compound; symmetry; system; functional; result; expt.
In2GaP3; P3m1; Mg substituting for In (site 2 of 2), 1 in 8; DFT (LDA); "a 3.998 Å; c-axis lattice parameter 9.931 Å; average bond length at the dopant site (4 nearest neighbors) 2.464 Å; atomic volume change ΔΩ/Ω0 -0.630 %"; -
Se; P3121; -; PBE+D3(BJ); "a 4.039 Å; c-axis lattice parameter 5.136 Å; theoretical density 5.421 g/cm³; mean nearest-neighbour (NN) spacing 2.445 Å; mean nearest-neighbour (NN) distance of selenium for a coordination number of 2 2.445 Å"; a = 4.36 Å (γ, hexagonal), density = 4.792 g/cm³ (hexagonal-rhombohedral, 293 K)
rutile NiF2; -; -; DFT-PBEsol; "a 4.629 Å; c-axis lattice parameter 3.040 Å"; a = 4.65, c = 3.08 Å (rutile)
ScIn3O6; R3; substitutional Pb impurity at the In site (Pb_In) (site 3 of 3), 1/12 substitution; DFT (LDA); "a 5.446 Å; c-axis lattice parameter 14.39 Å; average bond length at the dopant site (6 nearest neighbors) 2.310 Å; atomic volume change ΔΩ/Ω0 1.278 %"; -
Pt2GeSi; P4mm; -; DFT-PBEsol; "a 3.464 Å; c-axis lattice parameter 4.998 Å"; -
Nb3B4; Immm; substitutional Cr impurity at the Nb site (Cr_Nb) (12-fold site), 16.7% Cr doping, -2% biaxial strain in the (001) plane; DFT-PBE; "a 3.085 Å; b-axis length 3.241 Å; c-axis lattice parameter 14.05 Å; average bond length at the dopant site (12 nearest neighbors) 2.413 Å; atomic volume change ΔΩ/Ω0 -1.503 %"; -
Ta2O5; Cmmm; substitutional N impurity at the O site (N_O) (site 3 of 3), (001)-oriented, in-plane biaxial strain of +1.5%, 1 of 20 sites doped; DFT-PBE; "a 3.929 Å; b-axis length 13.35 Å; c-axis lattice parameter 3.886 Å; average bond length at the dopant site (2 nearest neighbors) 1.973 Å; atomic volume change ΔΩ/Ω0 0.184 %"; -
Mg5Al3; Amm2; substitutional Cd impurity at the Al site (Cd_Al) (site 2 of 3), 1/24 substitution; DFT-PBE; "a 5.026 Å; b-axis length 6.113 Å; c-axis lattice parameter 10.54 Å; average bond length at the dopant site (12 nearest neighbors) 3.094 Å; atomic volume change ΔΩ/Ω0 0.436 %"; -